Simulation summary

Fe2 Ge1 Ni3 O8 in R3̄m | r²SCAN+U | magnetic moment: 0.29 Bohr magnetons per atom
Ba2MnZn2Sb2O2 in I4/mmm | DFT (r2SCAN) | volumetric mass density: 6.31 g/cc | atomization energy per atom: 3.77 eV/atom | N(EF): 0.044 per eV per atom